First-principles data

With DFT-PBEsol, we obtain for the band of the rock of PH2 bonded to Ge (one mode per cell) at the reacting site after the step PH3(g) → PH2* + H* (at the two atoms of one dimer (bare Ge and bare Ge)) on bare Si(001)-2×1 (2.4 nm² cell) (remark: not checked against measurements; the product may have lower forms) an IR intensity per cell from the dynamic dipole normal to the surface of 2.2 km/mol.

Calculations on the band of the antisymmetric Si-O stretch of O bonded to two Si (one mode per cell) at the reacting site before the step O-H* + O-SiCl3* → (O)2SiCl2* + HCl (earlier: SiCl4 binds at O-H and loses Cl as HCl) on amorphous SiO2 surface model (OH coverage = 4.1 nm⁻²) (1.5 nm² cell) with DFT-PBEsol (remark: not checked against measurements; one small patch, and a learned potential made the glass) yield an IR intensity per cell from the dynamic dipole normal to the surface of 110 km/mol.